First-principles data

CrMnSi2 (P21) by r²SCAN, with independent particles -> film extinction coefficient at 365 nm 2.16, n$_{film}$(365 nm) 2.81
Sr$_2$Hf$_3$O$_8$ (C2/m, no. 12) by r²SCAN with the gap of HSE06, with independent particles -> film extinction coefficient at 365 nm 0.00, n$_{film}$(365 nm) 1.94
Nd$_6$TbTe$_8$ (Fm$\bar{3}$m, no. 225) by r²SCAN, with independent particles -> film extinction coefficient at 365 nm 0.97, n$_{film}$(365 nm) 2.66
cobalt metatitanate (R$\bar{3}$, no. 148) by r²SCAN with the gap of HSE06, with independent particles -> film extinction coefficient at 365 nm 0.07, n$_{film}$(365 nm) 2.73
HfMnGe (P-62m) by r²SCAN, with independent particles -> film extinction coefficient at 365 nm 2.27, n$_{film}$(365 nm) 2.77
Cu$_3$GeS$_4$ (I$\bar{4}$2m, no. 121) by r²SCAN, with independent particles -> film extinction coefficient at 365 nm 0.70, n$_{film}$(365 nm) 2.73
Ta$_2$MnAl$_3$ (P6$_3$/mmc, no. 194) by r²SCAN, with independent particles -> film extinction coefficient at 365 nm 2.68, n$_{film}$(365 nm) 2.66
hafnium pentatelluride (Cmcm, no. 63) by r²SCAN, with independent particles -> film extinction coefficient at 365 nm 1.78, n$_{film}$(365 nm) 2.59
Pr$_2$BiO$_2$ (I4/mmm, no. 139) by r²SCAN, with independent particles -> film extinction coefficient at 365 nm 0.77, n$_{film}$(365 nm) 3.02
BaAuBi (P$\bar{6}$m2, no. 187) by r²SCAN+rVV10, with independent particles -> film extinction coefficient at 365 nm 2.27, n$_{film}$(365 nm) 2.66
rock-salt praseodymium(III) nitride (Fm$\bar{3}$m, no. 225) by r²SCAN with the gap of HSE06, with independent particles -> film extinction coefficient at 365 nm 0.99, n$_{film}$(365 nm) 2.45
Sc4NiAu3 (P4/mmm) by r²SCAN, with independent particles -> film extinction coefficient at 365 nm 1.70, n$_{film}$(365 nm) 2.65